Computed values

AlSb in F-43m, coherent twin boundary on (111), a rotation twin, with 10×10²⁰ free holes per cm³ / HSE06 on r2SCAN geometries (remark: not checked against measurements; the cell has little or no gap) / fault energy per unit area 11.1 mJ/m²
ScN in Fm-3m, coherent twin boundary through the cations on (111) / LDA on r2SCAN geometries (remark: not checked against measurements) / fault energy per unit area 890 mJ/m²
Ru in Fm-3m, coherent twin boundary on (111), normal strain of +3% across the plane (positive = tensile), σ⊥ held at the resulting value and its work included / r2SCAN meta-GGA (remark: not checked against measurements) / fault energy per unit area -179 mJ/m²
AlAs in F-43m, coherent twin boundary on (111), a rotation twin, with 10×10²⁰ free electrons per cm³ / r2SCAN meta-GGA (remark: not checked against measurements) / fault energy per unit area 30.1 mJ/m²